DFT results

With r2SCAN, we obtain for interstitial Ru in wurtzite GaN (space group P63mc) (net spin 1 μB at charge +1 and 0 μB at charge 0, in a metastable form at charge 0) (remark: one charge is never the lowest (negative U); one charge would lose its carrier to a band; such barriers missed their lab check, and real ones can be far lower) a classical thermal barrier for electron capture from the 1D configuration-coordinate model, starting charge state +1 of 0.42 eV.